DFT results

ScOsGe (P-62m, no. 189) | PBEsol with spin–orbit coupling | ħΩ_p: 2.4 eV | v_F,rms: 0.34 ×10⁶ m/s | N_↑(E_F) + N_↓(E_F): 0.30 per eV per atom | electron-phonon coupling strength: 0.37 | transport electron-phonon coupling constant: 0.52 | phonon energy at which the cumulative transport electron-phonon coupling reaches half its total: 16 meV